Calculations on the (112) surface plane of B2CNi2Sm (I4/mmm, no. 139) (NM calculation) with r²SCAN yield a surface energy of 1.6 J/m2.

Calculations on the (010) surface plane of AsCd2Sb (Pca21, no. 29) with r2SCAN+rVV10 yield a surface energy of 0.6 J/m2.

Calculations on the (102) surface of La3Ag (P4/mmm) with r²SCAN yield a surface energy of 0.7 J/m2.

Calculations on the (010) surface plane of BaGa2O6Sn (C2/m, no. 12) with r²SCAN yield a surface energy of 0.8 J/m2.

Calculations on the (001) surface plane of Cu2LiS4V (P-42m, no. 111) with r²SCAN yield a surface energy of 0.2 J/m2.

Calculations on the (001) surface plane of AlBeCrSe4 (Imma, no. 74) with PBEsol (remark: may be polar) yield a surface energy of 0.6 J/m2.

With r²SCAN, we obtain for the (10-14) surface plane of B2GeN2Ti4 (P-6m2, no. 187) a surface energy of 2.2 J/m2.

Calculations on the (20-21) surface plane of GeN2Si (P3m1, no. 156) with r2SCAN+rVV10 yield a surface energy of 1.0 J/m2.

Calculations on the (0001) surface plane of CsO6Sc2Ta (R-3, no. 148) with r²SCAN yield a surface energy of 0.3 J/m2.

Calculations on the (10-11) surface of La2TiNbO3N3 (R3) with r²SCAN yield a surface energy of 1.6 J/m2.

With r²SCAN, we obtain for the (11-2) surface of low-temperature monoclinic BaBiO3 (P21/c) a surface energy of 0.6 J/m2.

Calculations on the (130) surface plane of gallium (Pnnm, no. 58) with PBEsol yield a surface energy of 0.4 J/m2. Experiment gives Ga (Cmce) a mean surface energy of 0.77 J/m² (293 K).

Calculations on the (110) surface of 3C-SiC (F-43m) with r2SCAN+rVV10 yield a surface energy of 3.4 J/m2. When SiC (hexagonal, P63mc) is measured, the mean surface energy is 3 J/m².

Calculations on the (101) surface plane of silicon dicarbide (P43212, no. 96) with r²SCAN yield a surface energy of 1.2 J/m2.

With r²SCAN, we obtain for the (10-14) surface plane of AlInO3 (R3c, no. 161) (remark: may be polar) a surface energy of 1.8 J/m2.

Calculations on the (001) surface of TaNbNi6 (P4/mmm) (no spin) with r²SCAN yield a surface energy of 2.6 J/m2.

Calculations on the (100) surface plane of F6GeTi (Cc, no. 9) with r²SCAN yield a surface energy of 0.2 J/m2.

Calculations on the (01-1) surface of ZrF4·3H2O (P-1) with r2SCAN+rVV10 yield a surface energy of 0.3 J/m2.

With r²SCAN, we obtain for the (01-18) surface plane of InSbSe2Te (R3m, no. 160) a surface energy of 0.2 J/m2.

With r²SCAN, we obtain for the (001) surface plane of silicon phosphide (Pm, no. 6) (remark: may be polar) a surface energy of 0.8 J/m2.

Calculations on the (10-14) surface plane of N3SiTi4 (R-3m, no. 166) with r²SCAN yield a surface energy of 1.6 J/m2.

With r2SCAN+rVV10, we obtain for the (001) surface plane of magnesium silver antimonide (I-4c2, no. 120) a surface energy of 0.7 J/m2.

Calculations on the (2-1-11) surface plane of Al3La3LiSe12Te2Y3 (P3, no. 143) with r2SCAN+rVV10 yield a surface energy of 0.7 J/m2.

With r²SCAN, we obtain for the (10-11) surface plane of Ga2La (P6/mmm, no. 191) a surface energy of 1.0 J/m2.

With r²SCAN, we obtain for the (101) surface plane of GeSi2Sn (Pna21, no. 33) a surface energy of 1.1 J/m2.

Calculations on the (201) surface plane of tricopper silicide (Pmmn, no. 59) with r²SCAN yield a surface energy of 1.2 J/m2.

With r²SCAN, we obtain for the (001) surface plane of Ge2La5Pb2 (Cmce, no. 64) a surface energy of 0.8 J/m2.

Calculations on the (203) surface plane of zirconium disilicide (P42/nmc, no. 137) with r²SCAN yield a surface energy of 1.7 J/m2.

Calculations on the (211) surface plane of CoSbTe (P213, no. 198) (NM calculation) with r²SCAN (remark: may be polar) yield a surface energy of 1.0 J/m2.

Calculations on the (11-20) surface plane of GeSb2Te (R3m, no. 160) with r²SCAN yield a surface energy of 0.6 J/m2.

With r2SCAN+rVV10, we obtain for the (11-21) surface of TiRuP (P-62m) a surface energy of 2.0 J/m2.

Calculations on the (120) surface of K5InSe4 (Pmn21) with r2SCAN+rVV10 yield a surface energy of 0.3 J/m2.